First-principles data

* cubic Sc3PbC (Pm-3m, cubic), structure optimized with r2SCAN: HSE06 + Boltzmann transport with a constant mean free path (remark: not checked against measurements) transverse ordinary magnetoresistance Δρ/ρ0 (three-axis mean, B × mean free path = 100 T·nm) 0.25 %, transverse ordinary magnetoresistance Δρ/ρ0 (three-axis mean, B × mean free path = 1000 T·nm) 12 %, longitudinal Lorentz-force magnetoresistance Δρ/ρ0 (three-axis mean, B × mean free path = 100 T nm) 0.052 %, longitudinal Lorentz-force magnetoresistance Δρ/ρ0 (three-axis mean, B × mean free path = 1000 T nm) 1.3 %
* aqueous equilibrium [Fe(CN)3(H2O)3]⁻ + CN⁻ ⇌ [Fe(CN)4(H2O)2]²⁻ + H2O, ligand, in any protonation state: cyanide: ωB97M-V/SMD//B3LYP-D4 with no outer waters (remark: this method missed its lab check; the method's mean absolute error on like measurements is 8.1 log units; a species may have a lower form) log10 of the association constant at 25 °C 6.4, standard reaction Gibbs energy at 25 °C -36.4 kJ/mol